Calculated properties

| crystal | functional | remark | result |
|---|---|---|---|
| I-42d CuInS2(110) on I-42d ZnGeP2(110) | r2SCAN+rVV10 with HSE06 band edges | not checked against measurements | valence band discontinuity ΔE_v (positive if higher in CuInS2) -0.23 eV; conduction band discontinuity ΔE_c (positive if higher in CuInS2) -0.91 eV |
| 4H SiC(11-20) deposited on AlGa3N4(010) [wurtzite (11-20)] | r2SCAN+rVV10 with HSE06 band edges | - | valence band discontinuity ΔE_v (positive if higher in SiC) 1.13 eV; conduction band discontinuity ΔE_c (positive if higher in SiC) 0.54 eV |
| La2O2Se(0001) deposited on Ga2Te5(100) | r2SCAN+rVV10 with HSE06 band edges | - | valence band discontinuity ΔE_v (positive if higher in La2O2Se) 0.96 eV; conduction band discontinuity ΔE_c (positive if higher in La2O2Se) 2.73 eV |
| CdSnP2(110) deposited on AlInAs2(112) [zincblende (110)], fit 2 | r2SCAN+rVV10 | not checked against measurements | valence band discontinuity ΔE_v (positive if higher in CdSnP2) -0.13 eV; conduction band discontinuity ΔE_c (positive if higher in CdSnP2) -0.43 eV |
| C2/m Gd3BiO3(100) on Amm2 BaTiO3(100) | r2SCAN+rVV10 with HSE06 band edges | 4f levels left out | valence band discontinuity ΔE_v (positive if higher in Gd3BiO3) 4.16 eV; conduction band discontinuity ΔE_c (positive if higher in Gd3BiO3) 1.27 eV |
| CaTe(100) deposited on tetragonal HfO2(001) | r2SCAN+rVV10 with HSE06 band edges | - | valence band discontinuity ΔE_v (positive if higher in CaTe) 3.97 eV; conduction band discontinuity ΔE_c (positive if higher in CaTe) -0.31 eV |
| F-43m BAs(110) on P21/m ZrSe3(001) | r2SCAN+rVV10 with HSE06 band edges | - | valence band discontinuity ΔE_v (positive if higher in BAs) 0.38 eV; conduction band discontinuity ΔE_c (positive if higher in BAs) 1.19 eV |
| hexagonal CdSe(10-10) deposited on SrSiO3(10-1) | r2SCAN+rVV10 with HSE06 band edges | - | valence band discontinuity ΔE_v (positive if higher in CdSe) 2.23 eV; conduction band discontinuity ΔE_c (positive if higher in CdSe) -2.77 eV |
| ZnSiO3(100) deposited on SiS2(100) | r2SCAN+rVV10 with HSE06 band edges | - | valence band discontinuity ΔE_v (positive if higher in ZnSiO3) 0.09 eV; conduction band discontinuity ΔE_c (positive if higher in ZnSiO3) 1.76 eV |
| P-4m2 HgCdTe2(100) [zincblende (110)] on P-4m2 InGaSb2(100) [zincblende (110)], fit 3 | r2SCAN+rVV10 with dielectric-dependent hybrid r2SCAN band edges | not checked against measurements | valence band discontinuity ΔE_v (positive if higher in HgCdTe2) -0.63 eV; conduction band discontinuity ΔE_c (positive if higher in HgCdTe2) -0.19 eV |
| AcOBr(001) deposited on cubic CdSe(100) | r2SCAN+rVV10 with HSE06 band edges | - | valence band discontinuity ΔE_v (positive if higher in AcOBr) -1.45 eV; conduction band discontinuity ΔE_c (positive if higher in AcOBr) 2.34 eV |
| P42/nmc ZrO2(100) on F-43m CdTe(110) | r2SCAN+rVV10 with HSE06 band edges | - | valence band discontinuity ΔE_v (positive if higher in ZrO2) -2.41 eV; conduction band discontinuity ΔE_c (positive if higher in ZrO2) 1.99 eV |